Task: estimate the r²SCAN+U result for monoclinic Ca2MgNpO6 [P2_1/c, monoclinic].
Answer: magnetization M 0.10 Bohr magnetons per atom

Q: What does r²SCAN+U give for tetragonal Co2FeF6 [P4_2/mnm, tetragonal]?
A: The magnetization M is 0.00 Bohr magnetons per atom.

Q: What does r2SCAN give for monoclinic Rb2K3IrO6 [C2/m, monoclinic]?
A: The magnetization M is 0.00 Bohr magnetons per atom.

Task: estimate the r2SCAN result for tetragonal YTa2Pd9 [P4/mmm, tetragonal].
Answer: magnetization M 0.07 Bohr magnetons per atom

Task: estimate the r2SCAN result for tetragonal YFe2Si2 [I4/mmm, tetragonal].
Answer: magnetization M 1.00 Bohr magnetons per atom

Q: What does r2SCAN give for monoclinic Gd2NF3 [C2/m, monoclinic]?
A: The magnetization M is 0.00 Bohr magnetons per atom.

Q: What does r²SCAN+rVV10 give for TlPuI4 [C2/m]?
A: The magnetization M is 0.00 Bohr magnetons per atom.

Q: What does r²SCAN+rVV10 give for CsLiPuCl6 [P-31c]?
A: The magnetization M is 0.44 Bohr magnetons per atom.

Q: What does r²SCAN+U give for monoclinic CaMgMnO4F [C2/c, monoclinic]?
A: The magnetization M is 0.00 Bohr magnetons per atom.

Q: What does r2SCAN give for Li2NpCl6 [P42/mnm]?
A: The magnetization M is 0.00 Bohr magnetons per atom.

Q: What does r²SCAN+rVV10 give for UAt4 [C2/m]?
A: The magnetization M is 0.00 Bohr magnetons per atom.

Q: What does r2SCAN give for AmZr2F11 [Ibam]?
A: The magnetization M is 0.43 Bohr magnetons per atom.

Q: What does r²SCAN+U give for orthorhombic Ra2LaCu2CoO7 [Pmmm, orthorhombic]?
A: The magnetization M is 0.00 Bohr magnetons per atom.

Q: What does r2SCAN give for tetragonal Sc12In3Sn [P4/mmm, tetragonal]?
A: The magnetization M is 0.53 Bohr magnetons per atom.

Q: What does r2SCAN give for monoclinic ZrCoZn3 [P2_1/m, monoclinic]?
A: The magnetization M is 0.00 Bohr magnetons per atom.

Q: What does r2SCAN give for monoclinic Rb3Ba2PuO6 [C2/m, monoclinic]?
A: The magnetization M is 0.00 Bohr magnetons per atom.

Q: What does r2SCAN give for orthorhombic LaZr2Sn [Cmcm, orthorhombic]?
A: The magnetization M is 0.13 Bohr magnetons per atom.

Task: estimate the r²SCAN+rVV10 result for rhombohedral PaSnCl6 [R-3, rhombohedral].
Answer: magnetization M 0.12 Bohr magnetons per atom

Q: What does r2SCAN give for tetragonal TiNi12Ga3 [P4/mmm, tetragonal]?
A: The magnetization M is 0.17 Bohr magnetons per atom.

Q: What does r²SCAN+rVV10 give for orthorhombic VSbSe3 [Pnma, orthorhombic]?
A: The magnetization M is 0.40 Bohr magnetons per atom.

Q: What does r2SCAN give for monoclinic Na2Cr2SiS6 [C2/m, monoclinic]?
A: The magnetization M is 0.00 Bohr magnetons per atom.

Q: What does r2SCAN give for tetragonal HgSbF6 [P4_2/mcm, tetragonal]?
A: The magnetization M is 0.00 Bohr magnetons per atom.

Task: estimate the r²SCAN+U result for MnZrO3 [R3c].
Answer: magnetization M 0.00 Bohr magnetons per atom

Task: estimate the r2SCAN result for monoclinic K2Am3O6 [C2/m, monoclinic].
Answer: magnetization M 1.55 Bohr magnetons per atom